Computed values

MnAu2Ag6 (space group P-1), -2% uniaxial strain along [100] | PBEsol+DMFT | calculated bandgap energy: 0.0 eV
TiPt2Se3Te3 (space group P3m1), on the lattice of HfPt2Se3Te3 | HSE06+D3(BJ) | calculated bandgap energy: 0.0 eV
Se₂S (space group No. 4), -1.2% isotropic strain within the (001) plane | GLLB-SC | calculated bandgap energy: 2.8 eV
CsRbAgAs (space group No. 11) | HSE06 hybrid DFT | calculated bandgap energy: 1.7 eV
Co6PtGe4 (space group P3m1), +3% biaxial strain in the (0001) plane, other dimensions held | TASK | calculated bandgap energy: 0.0 eV
In₂AlPAs₂ (space group No. 6), +2% [001] uniaxial strain, lateral dimensions fixed | HSE06 hybrid DFT | calculated bandgap energy: 0.9 eV
SO₂ (space group No. 1) | HSE06+D3(BJ) | calculated bandgap energy: 4.1 eV
Ag3AuC4N4S4 (space group P1) | sX-LDA | calculated bandgap energy: 3.3 eV
Hf₂MoPb (space group No. 123) | HSE06 hybrid DFT | calculated bandgap energy: 0.0 eV
CaC2 (space group I4/mmm), +3% biaxial strain in the (001) plane | B3LYP | calculated bandgap energy: 3.4 eV
SrPbGe₂O₆ (space group No. 225), [111] axis strained uniaxially by -0.75% | SCAN0 | calculated bandgap energy: 2.4 eV
CoNiP (space group P4/nmm) | DFT-LDA | calculated bandgap energy: 0.0 eV
Ca2As2O7 (space group P-1) | r2SCAN meta-GGA | calculated bandgap energy: 4.3 eV
ordered WS₁.₅Te₀.₅, 2D slab | DFT-LDA | calculated bandgap energy: 1.7 eV
N2O (space group Pnma), at 4 GPa | DD-RSH-CAM | calculated bandgap energy: 10.3 eV
Sc₂CoIn₈ (space group No. 123) | DFT-LDA | calculated bandgap energy: 0.0 eV
B-Ta₂O₅ (space group No. 15), [100] axis strained uniaxially by +0.75% | HSE06 hybrid DFT | calculated bandgap energy: 4.6 eV; vs observed: unstrained Ta2O5 (phase not stated): band gap = 3.9 eV
Sr₂Cu₂O₅ (space group No. 55) | r2SCAN+SOC | calculated bandgap energy: 0.0 eV
Y3Zn2In3 (space group P-62m) | HSE06 hybrid DFT (remark: doubtful: it relaxed to a cell whose proportions differ from the given one's by over 8%) | calculated bandgap energy: 0.0 eV
InSiTe₃ (space group No. 162), under +3% shear between [11-20] and [1-100] | HSE06+D3(BJ) | calculated bandgap energy: 0.9 eV
ordered Cu₂Zn₀.₅Cd₀.₅SnS₄ (space group No. 5), +2% biaxial strain in (001), no Poisson relaxation | HSEsol | calculated bandgap energy: 1.2 eV
Cu₂SiSe₃ (space group No. 9), +2.25% isotropic strain within the (010) plane | B3LYP | calculated bandgap energy: 1.6 eV
CSi₄ (space group No. 141) | HSE06 hybrid DFT | calculated bandgap energy: 0.0 eV; vs observed: Si0.8C0.2 (alloy, amorphous): band gap = 2.0 eV (film, plasma-deposited from SiH4 and C2H4)
C₁₁H₂₄Cl₆In₂Te₂ (space group No. 2) | r2SCAN+rVV10 | calculated bandgap energy: 3.9 eV
V3Rh3Co2 (space group Immm), at 8 GPa | DFT (PBEsol) | calculated bandgap energy: 0.0 eV
ZrNbSiGe (space group Pmmm), +0.5% biaxial strain in the (100) plane | DFT (PBEsol) | calculated bandgap energy: 0.0 eV
NiAs-type NbS (space group No. 194), [1-100] axis strained uniaxially by -3% | HSE12 | calculated bandgap energy: 0.0 eV
Pd₃In₂Sn₃ (space group No. 166) | HISS | calculated bandgap energy: 0.0 eV
Sr2MnBr6 (space group R-3), on the lattice of Ca2MnBr6 | HSE06 hybrid DFT | calculated bandgap energy: 4.8 eV
CdSnO₂ (space group No. 25), at p = 8 GPa | HISS | calculated bandgap energy: 1.0 eV
ordered Ba₂.₅Sr₀.₅Ti₂O₇ (space group No. 38), [001] axis strained uniaxially by +1% | HLE16 | calculated bandgap energy: 1.8 eV
ZnIn4P4Se (space group R3m), +2.4% biaxial strain in the (0001) plane, other dimensions held | revTPSS | calculated bandgap energy: 0.5 eV